Simulation summary

tetragonal Ni4HfP2 (P4_2/mnm); DFT (PBEsol); formation energy from the elements -0.86 eV/atom